1. triclinic Sr2Ga2Si2PN5 (P1): hybrid DFT (HSE06) computed Eg 3.53 eV
2. Ag2GeSiS4 (Fmm2): revTPSS computed direct gap Eg,dir 1.226 eV
3. Be2Sn2P3As (C2), -1.2% biaxial strain in the (001) plane: DFT (r2SCAN) ΔE vs. the undeformed cell 2.916 meV/atom, avg. in-plane stress (+ = tension) -1.938 GPa
4. monoclinic Mg2Si2PSbAs2 (C2): DFT-PBEsol harmonic average of the effective mass of holes over crystal directions 0.231 m_e, isotropic shear modulus μ (Hill approximation) 25.17 GPa, VRH Young's modulus 66.28 GPa, max. Γ phonon freq. (computed cell) 452.2 cm^-1, E_mix (ref. Mg2Si2PAs3 and Mg2Si2PSb3, both C2) 6.037 meV/atom, polycrystalline Poisson's ratio ν (Hill average) 0.317
5. tetragonal Mo2Ru (P4/mmm): hybrid DFT (HSE06) computed Eg 0.00 eV
6. CrB-type NbB, +0.8% isotropic strain within the (001) plane: hybrid DFT (HSE06) lowest zone-center optical phonon frequency (negative if imaginary) 209.6 cm^-1
7. trigonal In3Al3NP5 (P3m1): DFT-PBEsol lowest zone-center optical phonon frequency (negative if imaginary) 37.01 cm^-1
8. tetragonal Hf3ZrN4 (P4/mmm): optB88-vdW volume 11.8 Å^3/atom